Within r²SCAN, thallium(I) orthovanadate (Tl3VO4) (No. 44) is found to have a theoretical density of 7.68 g/cc and an E_coh per atom of 4.46 eV atom⁻¹.
Within r²SCAN, Ba3Ho4O9 (No. 146) is found to have a theoretical density of 7.52 g/cc and a formation energy ΔE_cp relative to the most competing phases of 4 meV/atom.